At the RPBE level, a nanosheet of NbNBr (remark: doubtful) shows a work function Φ of 4.8 eV. According to LDA, a nanosheet of TlGeTe has a work function Φ of 5.3 eV. At the PBE level, a nanosheet of HfTe2 (biaxially strained in plane by +2%) (remark: doubtful) shows a work function Φ of 4.7 eV. At the LDA level, a sheet of Hf2ZrSnSe8 (-0.5% biaxial strain in its plane) shows a work function Φ of 5.8 eV. According to r2SCAN, a nanosheet of MoReS4 (biaxially strained in plane by +1.6%) has a work function Φ of 4.5 eV. According to PBE, a sheet of HfZrP2Br2 (on the lattice of HfZrAs2Br2) has a work function Φ of 5.1 eV. At the PBE level, a nanosheet of Re3S5Se (constrained to the W3S5Se lattice) (remark: doubtful) shows a work function Φ of 4.1 eV. According to PBEsol, a nanosheet of ZrSnSe4 has a work function Φ of 5.9 eV. According to HSE06, a nanosheet of Ta3VSe8 (remark: doubtful: this k-mesh is coarse for a metal) has a work function Φ of 4.8 eV. According to PBE, a nanosheet of WTe2 (biaxially strained in plane by -1.6%) has a work function Φ of 4.2 eV. According to PBEsol, a nanosheet of ZrTiTe4 has a work function Φ of 4.9 eV. According to rSCAN, a nanosheet of Nb2Se2STe (remark: doubtful) has a work function Φ of 5.4 eV. At the PBEsol level, a nanosheet of TiSSe shows a work function Φ of 5.5 eV. At the optB86b-vdW level, a nanosheet of HfSnSe4 (uniaxial strain of +1% parallel to the shortest primitive vector) shows a work function Φ of 6.1 eV. According to PBE, a sheet of YCI (+1.2% biaxial strain in its plane) has a work function Φ of 4.4 eV. According to PBEsol, a sheet of MoZrS4 has a work function Φ of 5.6 eV.